Computed values

1. Au3Hf2Mg [P4/mmm, tetragonal], at 10 GPa: GGA-PBEsol mean density of states in a window of roughly ±0.2 eV centred on E_F 0.686 states/eV per atom
2. VWSe3Te [P3m1, trigonal]: r²SCAN+rVV10 (remark: doubtful: it includes the strain energy of another functional's geometry) formation enthalpy -0.58 eV per atom
3. Al2NiMo [Fm-3m, cubic], biaxial ε_∥ = +2%, (001) plane: GGA-PBEsol product of resistivity and electron mean free path in the ab plane 6.976 10⁻¹⁶ Ω m², c-axis resistivity scaling figure of merit (ρ_0λ) 7.311 10⁻¹⁶ Ω m², average of the two in-plane principal stresses (tension taken as positive) 4.148 GPa
4. ScAlN2 [R-3m]: r²SCAN cell volume per atom 9.8 Å³/atom
5. BaCrNiAs2 [I-4m2], at 16 GPa: r²SCAN mean density of states in a window of roughly ±0.2 eV centred on E_F 0.273 states/eV per atom, spin polarization around the Fermi energy 82.73 %, maximum site-projected spin moment 2.478 Bohr magnetons
6. Au6BSn2 [Fm-3m, cubic]: GGA-PBEsol cell volume per atom 17.9 Å³/atom
7. Cd2Pt2Ba [I4/mmm, tetragonal], at 3 GPa: SG4 mean density of states in a window of roughly ±0.2 eV centred on E_F 0.407 states/eV per atom
8. RuZrTe [F-43m, cubic]: N12 cell volume per atom 20.0 Å³/atom
9. SnIrMn2 [F-43m, cubic]: GGA-PBEsol (remark: not the ground state) mean density of states in a window of roughly ±0.2 eV centred on E_F 1.359 states/eV per atom, average Fermi velocity 1.887 10⁵ m/s, spin polarization around the Fermi energy -45.53 %, second-order elastic constant C11 91.12 GPa, second-order elastic constant C12 127.2 GPa, second-order elastic constant C44 93.22 GPa
10. NbTaMg6N6 [Amm2, orthorhombic]: LDA+SOC formation enthalpy -1.00 eV per atom
11. Pt2Ti [I4/mmm, tetragonal]: r²SCAN cell volume per atom 15.6 Å³/atom
12. Cu3NiAl8 [Pm-3m]: MS-B86bl cell volume per atom 15.7 Å³/atom